SnSi3Ge4 (R3m)
functional: DFT-PBEsol
remark: without LO-TO splitting
highest Γ-point phonon frequency: 392 cm-1